Ti₂HfMg (space group No. 25), under 8 GPa pressure by DFT-PBEsol => mean density of states in a window of roughly ±0.2 eV centred on EF 1.231 states/eV per atom
ZrTiN2 (space group P-3m1), on the lattice of ZrMoN2 by LDA (VWN) => mean density of states in a window of roughly ±0.2 eV centred on EF 0.545 states/eV per atom
Ta₆CN₂ (space group No. 12), (001)-plane biaxial strain: +2.4%, cell clamped out of plane by DFT-PBEsol => mean density of states in a window of roughly ±0.2 eV centred on EF 0.402 states/eV per atom, total energy per atom referenced to zero strain 27.19 meV per atom, mean in-plane stress σ∥ (positive = tensile) 13.56 GPa
Au2Cu2InSn (space group I4mm), +3.38% shear strain between [110] and [001] by PBE+D3(BJ) => mean density of states in a window of roughly ±0.2 eV centred on EF 0.307 states/eV per atom
SnTaSr₂O₆ (space group No. 123), under 10 GPa pressure by revPBE+SOC => mean density of states in a window of roughly ±0.2 eV centred on EF 0.238 states/eV per atom
Ru₂CTe (space group No. 31), +0.8% (001) biaxial strain by DFT-PBE => mean density of states in a window of roughly ±0.2 eV centred on EF 0.596 states/eV per atom, total energy per atom referenced to zero strain 1.338 meV per atom, mean in-plane stress σ∥ (positive = tensile) 1.612 GPa
Nb2ZrCN2 (space group I4/mmm), on the lattice of Hf2ZrCN2 by DFT-PBEsol => mean density of states in a window of roughly ±0.2 eV centred on EF 0.412 states/eV per atom, orientationally averaged unscreened plasma frequency 6.861 eV, ωp (basal plane) 8.026 eV, c-axis Drude plasma frequency 3.519 eV, orientation-averaged ρλ product 7.997 10⁻¹⁶ Ω m², in-plane ρλ product 6.007 10⁻¹⁶ Ω m²
CsBiO3 (space group Pm-3m) by BLYP (remark: doubtful) => mean density of states in a window of roughly ±0.2 eV centred on EF 0.961 states/eV per atom
Pt2GeSi (space group Pmc21), +1.5% shear strain between [100] and [001] by PW91 => mean density of states in a window of roughly ±0.2 eV centred on EF 0.247 states/eV per atom
Ni₂BaAs₂ (space group No. 12), -1.6% (001) biaxial strain by DFT (r2SCAN) => mean density of states in a window of roughly ±0.2 eV centred on EF 0.649 states/eV per atom
BiSe (space group No. 225) by DFT (r2SCAN) => mean density of states in a window of roughly ±0.2 eV centred on EF 0.744 states/eV per atom, average vF 9.999 10⁵ m/s, elastic stiffness coefficient c11 113.7 GPa, elastic stiffness coefficient c12 35.16 GPa, elastic stiffness coefficient c44 -10.10 GPa
AlPdAg₂ (space group No. 156), under 2.5 GPa pressure by DFT-PBEsol => mean density of states in a window of roughly ±0.2 eV centred on EF 0.321 states/eV per atom